compound & space group & case & functional & remark & binding energy (positive if they attract) (Ba_Hf(0) + Ba_Hf(+1) → Ba_Hf–Ba_Hf(+1)) [eV] \\
\hline
monoclinic hafnium dioxide & P2₁/c, No. 14 & barium incorporated on the hafnium sublattice neighboring barium incorporated on the hafnium sublattice (Ba_Hf–Ba_Hf) & HSE06 & a lower state of Ba_Hf–Ba_Hf(+1) may be missing; the host may rearrange around Ba_Hf(+1); a lower state of Ba_Hf(+1) may be missing; the host may rearrange around Ba_Hf(0) & 1.94 \\